Calculated properties

r2SCAN run on YbCu2Si2 in I4/mmm, (100) surface, 7.8 Å film finished: work function = 4.13 eV
r2SCAN run on In3Ga2P4As in #119 finished: lattice constant a = 4.062 Å, lattice constant c = 29.03 Å
r²SCAN+D3(BJ)-ATM run on indium gallium arsenide In3GaAs4 in #38, germanium-for-gallium substitution, substitution level 1/4 (remark: doubtful) finished: substitution energy = 1.33 eV
r2SCAN run on intermetallic KSrBi (10-10) surface in #194, 10.2 Å thin film finished: surface energy = 0.84 J/m2